Cd on C's site in C (Fd-3m) (charge +1, spin 3/2, about Td symmetry) was studied in HSE06, where its N↑ − N↓ summed over all C atoms equals 2.70 electrons and its N↑ − N↓ summed over all Cd atoms equals 0.30 electrons.